PbGaAlS₄ (lead gallium aluminum sulfide) (P4/nbm, #125) by mTASK -> computed bandgap energy 3.08 eV
Zr₂N (zirconium nitride) (P3̄1m, #162) by GGA-PBEsol -> basal-plane resistivity due to electron-phonon scattering at 300 K 124.5 μΩ·cm, phonon-limited resistivity along the c axis at 300 K 82.48 μΩ·cm, λ_ep 0.640, mean free path l_e of conduction electrons at 300 K 2.105 nm
PdPt3Te4 (C2/m) by HSE03 -> atomic volume 21.6 Å³ per atom
Ga3B2As4Sb (R3m) by r²SCAN -> computed bandgap energy 0.19 eV
ZnMgSeTe (Cc, #9) by r²SCAN -> ΔE_f -0.96 eV per atom
Ta2Ru2PtCo3 (C2/m) by PET-OMat-S (machine-learned potential) (remark: without LO-TO splitting) -> highest-frequency Γ mode without LO–TO splitting 261 cm^-1
Y3C (R-3c) by GGA-PBEsol (remark: doubtful) -> basal-plane resistivity due to electron-phonon scattering at 300 K 146.9 μΩ·cm, phonon-limited resistivity along the c axis at 300 K 164.5 μΩ·cm, λ_ep 0.698, mean free path l_e of conduction electrons at 300 K 1.336 nm
titanium (Ti) (Ibam, #72) by PBEsol+DMFT -> largest paramagnetic-state d-shell local moment at long times 0.155 Bohr magnetons, maximum instantaneous local moment of a d shell 1.684 Bohr magnetons, quasiparticle mass renormalization 1.207
ZnCu₂SiS₂Se₂ (Fmm2, #42) by GGA-PBEsol -> CBM effective mass 0.14 m0
ScInPbI₆ (scandium indium lead iodide) (P312, #149) by LDA -> computed minimum vertical band gap 1.684 eV
Ba₂AlBiO₆ (barium aluminum bismuth oxide) (Fm3̄m, #225) by HSE -> ΔE_f -2.24 eV per atom
Al₃As₂Sb (I4̄m2, #119), biaxially strained by -4.5% in the (001) plane, cell otherwise fixed by HSE -> computed minimum vertical band gap 1.931 eV
tetragonal H₄NBr, uniaxially strained by +0.75% along [100] by HSE06+D3 -> computed bandgap energy 5.65 eV
Pt-Au compound Pt₃Au₂ (R3̄m, #166) by HSE (remark: without LO-TO splitting) -> highest-frequency Γ mode without LO–TO splitting 163 cm^-1
AlGa₅N₅As (P3m1, #156) by PET-MAD-S 1.6 (machine-learned potential) -> shear modulus (VRH average) 75.81 GPa, VRH-averaged elastic modulus E 194.9 GPa, elastic modulus C11 243.3 GPa, elastic modulus C12 107.5 GPa, elastic modulus C13 87.46 GPa, elastic modulus C33 314.3 GPa
Ba2IrZnN (P4/mmm) by r²SCAN -> a-axis length 5.806 angstrom, length of lattice vector c 3.769 angstrom, crystal density 7.140 g/cc, avg. NN distance r_NN 2.607 angstrom, shortest Ba nearest-neighbour distance 2.903 angstrom, longest Ba–neighbour distance in the first coordination sphere 2.903 angstrom
Ba₂KAsO₅ (Immm, #71) by GAM (remark: doubtful: it includes the strain energy of another functional's geometry) -> ΔE_f -1.70 eV per atom
HfSnK₂Te₃Se (Pm, #6) by r²SCAN -> crystal density 5.267 g/cc, avg. NN distance r_NN 3.010 angstrom, a-axis length 7.756 angstrom, unit-cell parameter b 4.271 angstrom, length of lattice vector c 8.274 angstrom, β angle of the conventional unit cell 105.6 °
rock salt calcia (Fm3̄m, #225), +2% (110) biaxial strain by LDA -> computed bandgap energy 3.42 eV [observed: unstrained CaO (NaCl type, Fm-3m): band gap 7.0 eV (approximate value)]
thallous tungstate (Tl₂WO₄) (I4̄2m, #121) by HSE (remark: without LO-TO splitting) -> highest-frequency Γ mode without LO–TO splitting 948 cm^-1
AcZn2VN4 (I-42m), +1% uniaxial strain along [001] by GGA-PBEsol -> atomic volume 13.0 Å³ per atom
Sn₂Sr₄TeSe₅ (C2/m, #12), at the lattice parameters of Ca₄Sn₂TeSe₅ by HSE -> computed bandgap energy 1.73 eV
AlBa₂O₃Br (P4/nmm, #129) by r²SCAN -> directional harmonic mean hole mass ⟨1/m_h*⟩⁻¹ 1.552 m0
ZnSiPAs (I212121) by rSCAN -> computed bandgap energy 1.45 eV
Cr-Mn-Al compound CrMnAl (I4mm, #107) by GGA-PBEsol -> Debye temperature (elastic) 683.7 K
β-lithium aluminide (Fd3̄m, #227), +0.75% (110) biaxial strain by LDA -> computed bandgap energy 0.00 eV [observed: unstrained LiAl (NaTl type, Fd-3m): band gap 0 eV (metallic, no gap)]
Cu-Sn-Bi compound CuSnBi (F4̄3m, #216), P = 3 GPa by r²SCAN -> atomic volume 23.3 Å³ per atom
Al₂CaSe₃S (Ccc2, #37) by LDA -> directional harmonic mean hole mass ⟨1/m_h*⟩⁻¹ 0.636 m0
CsC4N3 (P-1) by GGA-PBEsol (remark: doubtful: two programs disagree under PBEsol) -> atomic volume 23.9 Å³ per atom
Mg-Zr compound MgZr₃ (Pmmn, #59) by SevenNet-l3i5 (machine-learned potential) -> shear modulus (VRH average) 25.52 GPa, VRH-averaged elastic modulus E 69.29 GPa, Poisson's ratio (Hill) 0.357, polycrystalline longitudinal sound velocity 4.583 km s⁻¹, v_t (polycrystal) 2.159 km s⁻¹, Debye temperature (elastic) 255.9 K
SrInAlTeSe3 (Aem2) by PET-OMAD-S (machine-learned potential) -> ΔE_f -1.02 eV per atom
Au₂K₂RbCsP₂ (Pm, #6) by GGA-PBEsol -> directional harmonic mean hole mass ⟨1/m_h*⟩⁻¹ 1.694 m0, shear modulus (VRH average) 9.13 GPa, VRH-averaged elastic modulus E 24.08 GPa, highest Γ-point phonon frequency of the simulation cell 313.1 cm^-1, enthalpy of mixing ΔH_mix from the P21/m end members RbKAuP and CsKAuP 3.138 meV per atom, Poisson's ratio (Hill) 0.319